Within HSEsol, manganese thiochromite (P-1) (remark: doubtful) is found to have a calculated band gap of 1.97 eV.